At the r2SCAN level, a-Co61Fe11P15Si13 (remark: a learned potential made the glass) shows a mass density of 7.565 g cm⁻³, an average coordination number Z of 11.9, an average bond distance of 2.494 Å and a formation energy E_f of -0.180 eV per atom.
At the r2SCAN level, melt-quenched amorphous Ge39Se40Te21 (remark: a learned potential made the glass) shows a DC dielectric constant of 14.9.